Task: estimate the r²SCAN result for an O atom (bonded to 2 In and 1 Ga; 3.03 Å from the defect) at an O vacancy holding one H (charge -1; as H on metal; the missing O was bonded to 3 In and 1 Zn; nearest metals In at 1.7 Å, In at 2.0 Å, In at 2.3 Å, In at 3.5 Å and In at 3.9 Å) in amorphous In-Ga-Zn-O (In:Ga:Zn = 10:1:1) (remark: not checked against measurements; a learned potential made the glass; it may ionize in a larger cell; metals trap two of the electrons, and in HSE06 such forms are almost never as stable as charge +1; without the cell's charged background, about 0.2 eV higher per unit of positive charge; with the core hole its sign may differ).
Answer: initial-state O 1s binding-energy shift (relative to its element's mean in the defect-free film) 0.03 eV and initial-state O 1s binding-energy shift (relative to the same atom without the defect) 0.16 eV

Task: estimate the PBEsol on HSE06 geometries result for a vacancy–hydrogen defect pair (V(N)–H(i)) in gallium(III) nitride (GaN) (charge +1, spin 1/2, about Cs symmetry, nucleus: N with 4 Ga at 1.90 to 1.96 Å, 3.89 Å from the atom with the most spin, mean of 2 alike) (remark: this charge is never the stable one).
Answer: isotropic ¹⁴N hyperfine coupling a 4.20 MHz, axial ¹⁴N hyperfine coupling b (A∥ = a + 2b) 0.35 MHz, quadrupole coupling eQVzz/h of ¹⁴N 0.22 MHz and net spin on the atom (in its Voronoi cell) 0.007 electrons

Q: What does ωB97M-V//ωB97X-D3(BJ) give for gaseous CH3Cl (name: chloromethane)?
A: The Cl 3p share of the orbital emptied by vertical ionization is 88 %, the H 1s share of the orbital emptied by vertical ionization is 8 % and the root-mean-square radius of the orbital emptied by vertical ionization is 1.3 Å.

Task: estimate the GGA-PBEsol result for As on Si's site in 4H-SiC in P63mc (4H polytype, quasi-cubic (k) Si site, charge +1).
Answer: on-site force constant of As (softest direction) 27.5 eV/Å², on-site force constant of As (intermediate direction) 27.9 eV/Å² and on-site force constant of As (stiffest direction) 27.9 eV/Å²